First-principles data

| crystal | space group | functional | result |
|---|---|---|---|
| NiCs4OF4 | #129 | r²SCAN+U | calculated minimum vertical gap between the valence and conduction bands 2.35 eV |
| ordered Hf0.5Ti0.5O2 | #12 | HSE06 hybrid DFT | calculated minimum vertical gap between the valence and conduction bands 4.60 eV |
| CaBe2F6 (calcium beryllium fluoride) | #5 | HSE06 hybrid DFT | calculated minimum vertical gap between the valence and conduction bands 9.84 eV; ρ 2.41 g cm⁻³; decomposition energy ΔE_d (compound minus competing phases) 45 meV atom⁻¹ |
| CaPbN2 (calcium lead nitride) | #166 | HSE06 hybrid DFT | calculated minimum vertical gap between the valence and conduction bands 1.32 eV |